DFT results

When chromium replacing germanium in rutile germanium dioxide (space group P4₂/mnm, No. 136) (charge +1, spin 1/2, about D2h symmetry, nucleus: O with 1 Cr at 1.84 Å and 2 Ge at 1.90 to 1.96 Å, 1.84 Å from the atom with the most spin, mean of 4 alike) is calculated with DD-PBE0 on HSE06 geometries, the isotropic ¹⁷O hyperfine constant A_iso is 9.19 MHz, the anisotropic part b of the ¹⁷O hyperfine interaction (A∥ = a_iso + 2b) is 11.0 MHz, the ¹⁷O NQCC is 3.62 MHz and the N↑ − N↓ in the atom's Voronoi cell is -0.059 electrons. When the transfer of one hydrogen atom from SiH₄* to the surface, leaving SiH₃*, on Cl-modified NiSi(111) (Ni/Si-terminated, 6.9 preadsorbed Cl/nm²) (periodic surface cell of 1.16 square nanometres) is calculated with rev-vdW-DF2 (remark: this method missed its lab check on clean surfaces' barriers), the E_TS − E_IS, with the adsorbed reactant as initial state is 0.38 eV. When chromium replacing silicon in sinoite (disilicon dinitride oxide) (charge -2, spin 2, about C1 symmetry, nucleus: Si with 1 O at 1.58 Å and 3 N at 1.74 to 1.75 Å, 2.98 Å from the atom with the most spin) is calculated with PBEsol on HSE06 geometries (remark: the isotropic part lacks core polarization), the isotropic hyperfine constant a(²⁹Si) is -5.84 MHz and the ²⁹Si dipolar hyperfine coupling T (A∥ = a_iso + 2T) is -0.48 MHz. We ran HSE06 ΔSCF on r2SCAN geometries on the complex formed by aluminum replacing zirconium and gallium replacing zirconium in monoclinic zirconia (charge 0, atom: Al with 6 O at 1.85 to 2.16 Å, part of the defect) (remark: such values missed their lab check, which had only other elements) and found that its Al 2p binding energy minus that of aluminum substituting for zirconium in charge state -1 is -0.34 eV. When interstitial C near the interface of amorphous Al2O3 on amorphous InGaZn4O7 (0.1 Å into the amorphous Al2O3 from interface 2, bonded to 2 O + 1 Zn at charge +3, bonded to 1 Ga + 1 O + 1 Zn at charge 0) is calculated with DFT-HSE06 (remark: one site in one model; the glass itself may hold the carrier; includes a wider rearrangement of the stack; the defect moves or rebonds away from this site; this method missed its lab check; includes rebonding), the ε_vert(+3→+2) − E_VBM(a-InGaZn₄O₇) is 2.58 eV, the energy gained by relaxing the defect in charge state +2 from the geometry of charge state +3 is 2.03 eV and the mass-weighted structural difference between the equilibrium geometries in charge states +3 and +2 is 4.3 amu^½ Å. We ran DFT-r2SCAN on an In atom (bonded to 5 O and 1 H; to 6 O without the defect; 2.02 Å from the defect) at an O vacancy holding one H (charge -1; as H on metal; the missing O was bonded to 4 In; nearest metals In at 1.9 Å, In at 2.2 Å, In at 2.4 Å, In at 2.4 Å and In at 3.4 Å) in In₂O₃ (amorphous) (remark: such values missed their lab check, which had only other elements; a learned potential made the glass; it may ionize in a larger cell; metals trap two of the electrons, and in HSE06 such forms are almost never as stable as charge +1; includes a lasting rearrangement of the glass) and found that its ¹¹⁵In quadrupolar coupling constant C_Q is -275 MHz and its asymmetry η_Q of the quadrupole coupling tensor is 0.62. When the complex formed by silicon replacing hafnium and silicon replacing hafnium in HZO (space group Pc, No. 7) (polar orthorhombic phase, Hf and Zr in alternate (001) planes, charge +1, spin 1/2, about C1 symmetry, nucleus: Zr with 7 O at 2.04 to 2.33 Å, 2.33 Å from the atom with the most spin) is calculated with DD-PBE0 on HSE06 geometries (remark: a lower, rearranged state exists; the isotropic part lacks core polarization), the anisotropic component (A∥ − A_iso)/2 of the ⁹¹Zr hyperfine tensor is 0.36 MHz. We ran RPBE on cobalt at the Σ7 (321)[1̄11] symmetric tilt grain boundary in fcc iridium (0.83 nm² per solute atom) (remark: only its sign in r2SCAN was checked against measurements) and found that its Rice-Wang change in work of separation per solute atom, solute at its most stable site on either fracture surface (negative if embrittling) is -0.46 eV. When the band of the bend of OH bonded to Ga (mixed with the bend of OH bonded to two Zn; one mode per cell) at the reacting site after the step O-H* + O-ZnEt* → (O)2Zn* + C2H6 (earlier: ZnEt2 binds at O-H and loses Et as C2H6) on amorphous InGaZnO₄ slab bearing 6.9 OH per square nanometer of surface (slab model with a cell area of 1.2 nm²) is calculated with DFT-PBEsol (remark: not checked against measurements; one small patch, and a learned potential made the glass; the product may have lower forms), the surface-normal component of the infrared intensity per cell is 5.8 km/mol. We ran transition-state theory on HSE06-D3(BJ)//r2SCAN+rVV10 on the etch step (*N)3Si(NH2) + HCl(g) → (*N)3SiCl + NH3(g) (HCl replacing NH2) on amorphous Si₃N₄ slab bearing 4.3 NH₂ and 4.3 NH per square nanometer of surface (initial d(Si-N) = 1.72, 1.75, 1.77, 1.77 Å at the reacting Si, 1.72 Å bond broken, cell area 1.16 nm²) (remark: r2SCAN+rVV10 missed its lab check on barriers; a higher saddle may lie on the way; its edge-sharing tetrahedra may be unusually reactive; one patch of a glass that a learned potential made; one site of one small amorphous model; the saddle covers only a later part of the step; the surface is metastable, as it has a lower form) and found that its log10 of the forward rate per vacant site (s⁻¹) from the gas at a reactant partial pressure of 1 Torr and 600 °C is -0.9, its log base 10 of the per-second reaction rate constant of the adsorbed species at 25 °C is -18.4, its log base 10 of the per-second reaction rate constant of the adsorbed species at 250 °C is -4.8 and its log base 10 of the per-second reaction rate constant of the adsorbed species at 600 °C is 2.6. We ran rev-vdW-DF2 on atomic H adsorbed on Mo(321) precovered with 3.6 N(CH3)2 per nm² (1.11 nm² cell) and found that its d(H_ads–Mo_surf), shortest is 1.88 angstrom. We ran DFT (LDA) on a bilayer of α-In2Se3-type Al2Se3 (fourfold side up) on α-In2Se3-type Al2Se3 (fourfold side down) in AbBcA BcAaB stacking (sites lettered from the bottom, anions in capitals) (remark: not checked against measurements) and found that its calculated band gap is 1.4 eV. We ran RPBE on rescaled r2SCAN geometries on a freestanding 1.68 nm (100) film of platinum silicide (space group Pnma, No. 62) (slab of 24 atomic layers cleaved to leave Si 0.96 Å above the underlying Pt plane on each face) and found that its density of states at the Fermi level is 0.276 states/(eV atom). When the gas-phase addition MoO2Cl2 + HBr → MoO(OH)BrCl2 is calculated with PBE0-D3(BJ)//ωB97X-D3(BJ) (remark: not checked against measurements), the 298 K reaction enthalpy is -4.9 kJ mol⁻¹. We ran harmonic transition-state theory on r2SCAN+rVV10//rev-vdW-DF2 on the reaction Si3H8* → SiH3SiHSiH3* + H* on Si-terminated tetragonal MoSi2(112) precovered with 14.5 F per nm² (1.24 nm² cell) (remark: the same calculation in rev-vdW-DF2 missed its lab check on clean surfaces' barriers; the layer has a lower arrangement that the search missed; the surface itself rearranges; counts from the reactant's rearranged layer; may include a further rebuilding of the surface) and found that its base-10 logarithm of the reaction probability per incident gas molecule at 300 °C, if not blocked by the layer is -10.9. We ran HSE06 ΔSCF on r2SCAN geometries on Mo on W's site next to P on Se's site in 2H-WSe2 (space group P63/mmc) (2H polytype, at the measured lattice, charge -1, atom: P with 2 W at 2.43 Å and 1 Mo at 2.44 Å, part of the defect) (remark: such values missed their lab check, which had only other elements) and found that its P 2p binding energy minus that of phosphorus substituting for selenium in charge state -1 is 0.02 eV.